First-principles data

Formula & System & Functional & Remark & Core-level Sb 3d5/2 binding-energy shift (relative to Sb bonded to 3 N in gaseous Sb(NMe2)3) [eV] \\
\hline
α-cristobalite SiO2(101) surface with 4.9 single silanol groups per nm² & Sb atom (in C6H19N3Sb; bonded to 3 N, and to O of the surface) of reacted Sb(NMe2)3 (turned into C6H19N3Sb (with H from the slab, on O)), 0.61 nm⁻² coverage & HSE06 ΔSCF on r2SCAN+rVV10 geometries & not checked against measurements; other products may be lower; less sure, as electrons probably drifted into a level that the hole pulls down & 0.61 \\